First-principles data

We ran DFT-HSE06 on the (11-20) surface of Pt3Ni in R-3m (6.8 Å film) and found that its spin polarization ratio near the Fermi energy is 12.32 % and its maximum local spin moment is 1.457 Bohr magnetons.
When the (001) facet of CuGeTi in I4/mmm, no. 139 (13.0 Å thick layer) is calculated with r²SCAN+SOC, the workfunction is 3.56 eV.
When a neutral Rh vacancy (4-fold site) in Ba2Rh3IrSn4 in P-4m2 (30-atom cell, from the pure elements) is calculated with DFT-HSE06 (remark: doubtful: it includes the strain energy of another functional's geometry), the ΔEf is 1.17 eV.
When the (101) facet of RhTa in P4/mmm, no. 123 (18.2 Å thick layer) is calculated with r²SCAN+SOC, the workfunction is 4.45 eV.
We ran DFT (LDA) on AsGa3In2P4 in Cm, no. 8 and found that its me* is 0.05 m_0.
We ran r²SCAN+D3(BJ)-ATM on In substituting for Hg in CsLiHgSe2 in Cmme (1 in 6) and found that its substitution energy is 0.91 eV.
When a S atom occupying an O lattice site (site 3 of 4) in H2Na2Ni3O10P2 in P-1, no. 2 (sublattice concentration 1/20) is calculated with HISS, the theoretical maximum bandgap in the neighbourhood of the Fermi energy is 5.265 eV, the theoretical HOMO-LUMO gap is 5.265 eV, the total magnetization of the cell is 12 Bohr magnetons and the maximum local spin moment is 1.768 Bohr magnetons.
We ran DFT-r2SCAN on the (001) surface of HfZrN2 in Pmmn (16.3 Å film) and found that its workfunction is 3.64 eV.
When Ba2Mg2Ga in C2/c is calculated with DFT-r2SCAN, the volume is 34.4 Å³ per atom.
When Au4LaY in P4/mmm, no. 123 is calculated with DFT-PBEsol, the volume is 21.5 Å³ per atom.
We ran r²SCAN+rVV10 on a Sn atom occupying a Bi lattice site in BiOPSr4 in I4mm, no. 107 (sublattice concentration 1/5) (remark: doubtful: it includes the strain energy of another functional's geometry) and found that its substitution energy is 1.62 eV.
We ran r²SCAN+SOC on PTeY2 in R-3m, no. 166 and found that its density of states N(E) averaged over approximately EF ± 0.4 eV is 0.353 states/eV per atom.
We ran DFT-r2SCAN on the (010) facet of In2Te3Zr in C2/m, no. 12 (19.2 Å thick layer) (remark: doubtful) and found that its workfunction is 4.29 eV.
We ran DFT-PBEsol on a neutral Mo antisite on the Ti site in C4MoTiZr2 in R3m, no. 160 (32-atom supercell, referenced to the pure elements) and found that its ΔEf is 1.62 eV.
We ran DFT-PBEsol on Ag2Cu3In in Cm, no. 8 and found that its smallest interatomic separation is 2.489 angstrom.
We ran DFT-r2SCAN on LuS3Y in Cmcm, no. 63 and found that its volume is 22.0 Å³ per atom.
When a N atom occupying an O lattice site (next to 1 Al, 1 Cu and 2 In) in AlCu2InO4 in P2/m, no. 10 (sublattice concentration 1/16) is calculated with DFT-r2SCAN, the a is 5.429 angstrom, the cell parameter along the b axis is 3.063 angstrom, the c-axis length is 5.970 angstrom, the average bond length at the dopant site (4 nearest neighbors) is 1.974 angstrom and the relative variation of the volume per atom is 0.401 %.
When a Mg atom occupying an In lattice site in Bi2CuIn2 in C2/c, no. 15 (sublattice concentration 1/12) is calculated with DFT-HSE06, the density of states N(E) averaged over approximately EF ± 0.4 eV is 0.334 states/eV per atom.
When As4BeGe2Zn in I-42m, no. 121 is calculated with PET-MAD-S 1.6 (machine-learned potential), the formation energy per atom is -0.22 eV per atom.
We ran DFT-HSE06 on the (100) surface of SrPd2Si2 in I4/mmm (6.4 Å film) (remark: doubtful: it includes the strain energy of another functional's geometry) and found that its E_surf is 1.00 J/m2.
We ran DFT-HSE06 on the (100) facet of Al2Au2Sr in I4/mmm, no. 139 (4.3 Å thick layer) and found that its workfunction is 3.50 eV.
When CoAsO4 in Imma is calculated with DFT-PBEsol, the frequency of the lowest Γ-point optical mode (negative values denote imaginary frequencies) is 151.8 1/cm.
When a Sn atom occupying a Ge lattice site (site 1 of 3) in GeSi in P-6m2, no. 187 (sublattice concentration 1/24) is calculated with GFN1-xTB (tight binding), the theoretical HOMO-LUMO gap is 0.000 eV.
We ran r²SCAN+SOC on the (100) facet of Nb5Sn in Cmmm, no. 65 (9.2 Å thick layer) and found that its density of states N(E) averaged over approximately EF ± 0.2 eV is 0.899 states/eV per atom.
When an In atom occupying a Zn lattice site (site 2 of 2) in GaHf2Zn3 in Fmmm, no. 69 (sublattice concentration 1/18) is calculated with DFT-PBEsol, the density of states N(E) averaged over approximately EF ± 0.4 eV is 0.419 states/eV per atom.
When La2MnRh4B4 in C2/m is calculated with DFT-r2SCAN, the formation energy per atom is -0.67 eV per atom.
When a Te atom occupying a Se lattice site in magnesium indium selenide in I-4, no. 82 (sublattice concentration 1/20) is calculated with GW (G₀W₀@r²SCAN), the theoretical maximum bandgap in the neighbourhood of the Fermi energy is 2.377 eV and the theoretical HOMO-LUMO gap is 2.377 eV.
We ran DFT-r2SCAN on ZrV3Mo2N6 in P3m1 and found that its a is 2.842 angstrom and its c-axis length is 16.55 angstrom.
When As2HfTi2Zr in Cmcm, no. 63 is calculated with AM05 (remark: doubtful: it includes the strain energy of another functional's geometry), the formation energy per atom is -1.01 eV per atom.
When a Pt atom occupying a Ru lattice site (5-fold site) in LaRu2Sb2 in Cmme, no. 67 (sublattice concentration 1/12) is calculated with SevenNet-l3i5 (machine-learned potential), the substitution energy is -1.20 eV.
We ran DFT-HSE06 on Co2Au10InSn3 in Cm and found that its net magnetization is 0.24 μB per atom.
We ran DFT-PBEsol on an Ag atom occupying a Pd lattice site in CuNiPdSn in Pmmm, no. 47 (25% Ag doping) and found that its density of states N(E) averaged over approximately EF ± 0.4 eV is 0.460 states/eV per atom.